First-principles data

We ran r2SCAN+rVV10 on MnPt9Sn2 (P4/mmm) and found that its average DOS within approximately ±0.4 eV of the Fermi level is 0.571 states/eV per atom, its electron spin polarization in an energy window around EF is 12.14 % and its maximum local spin moment is 4.239 μ_B. When TaNiSi (#216) is calculated with mBEEF, the V/N is 14.5 A^3/atom. We ran DFT-PBEsol on Ca5Mg (#123) and found that its frequency of the lowest Γ-point optical mode (negative values denote imaginary frequencies) is 73.88 cm^-1. We ran optB86b-vdW on a Hg_Ga center in InGaSe3 (#12) (1 in 6) (remark: doubtful: the moment doesn't fit the electron count, so bands are partly filled on this k-mesh) and found that its total spin moment per cell is 0.550 μ_B and its maximum local spin moment is 0.098 μ_B. We ran HSE06+D3(BJ) on Ti3Sn12S15P2Se13 (#8) (close pair) and found that its calculated max. energy gap near EF is 0.355 eV and its calculated occupied-unoccupied gap is 0.000 eV. We ran DFT-HSE06 on the (0 0 1) surface of zirconium disulphide (ZrS2) (#227) (7.7 Å film) and found that its calculated electronic band gap is 1.44 eV. Measurements on bulk ZrS2 (P-3m1) find a band gap of 1.7 eV. When LiCdInSe3 (#8) is calculated with DFT-HSE06, the shortest interatomic distance is 2.509 Å. When Ti4NiAg (P4/mmm) is calculated with DFT-r2SCAN, the V/N is 15.8 A^3/atom. We ran DFT-r2SCAN on a Vac_Sc^{0} center (13-fold site) in Sc5Pd4Ge6 (#12) (30-atom cell) and found that its average DOS within approximately ±0.4 eV of the Fermi level is 0.399 states/eV per atom. We ran DFT (LDA) on the (10-11) PdTl2F6 surface (#164) (10.4 Å film) and found that its ionisation energy is 7.56 eV. When Pd2NiAu (#166) is calculated with DFT-HSE06 (remark: doubtful: the cells may be in different spin or electronic states, so their differences needn't come from the stated change), the average DOS within approximately ±0.2 eV of the Fermi level is 0.273 states/eV per atom, the electron spin polarization in an energy window around EF is -18.56 % and the maximum local spin moment is 1.397 μ_B. When Al substituting for Sc in ScBiRu2O6 (R3) (1 in 4) is calculated with DFT-HSE06 (remark: doubtful: the average over energy may be far from the value at the Fermi level itself, and can even change the other way), the average DOS within approximately ±0.4 eV of the Fermi level is 0.354 states/eV per atom. We ran DFT-HSE06 on the (1 0 1) NbSiSb surface (#129) (6.6 Å film) (remark: doubtful: it includes the strain energy of another functional's geometry) and found that its γ_surf is 1.84 J m⁻². When a Vac_Sn^{0} center in Ti6Sn2O (#225) (36-atom cell) is calculated with PBEsol+DMFT, the largest long-lived d-shell local moment in the paramagnetic state is 0.271 μ_B and the largest instantaneous d-electron local moment is 1.686 μ_B. When a neutral Rb vacancy in Rb2PbTe2 (Ibam) (30-atom cell) is calculated with DD-PBE0 (remark: doubtful: the k-mesh, or the interpolation on it, may be too coarse), the calculated max. energy gap near EF is 1.693 eV and the calculated occupied-unoccupied gap is 0.639 eV. We ran DFT-PBEsol on a Cl_i^{0} center in KNiRhCl6 (#149) (27-atom cell) and found that its total spin moment per cell is 6.998 μ_B and its maximum local spin moment is 1.420 μ_B.